Compound, Space group, Functional, Remark, Result
LuMn₄Al₈, I4/mmm, PBE, -, density of states within about 0.4 eV of the Fermi level 0.657 states/eV per atom
Co₆MnO₈, Fm-3m, PBE, not the ground state, density of states within about 0.4 eV of the Fermi level 0.964 states/eV per atom; spin polarisation near the Fermi level -60.22 %; largest spin moment on one atom 2.670 μB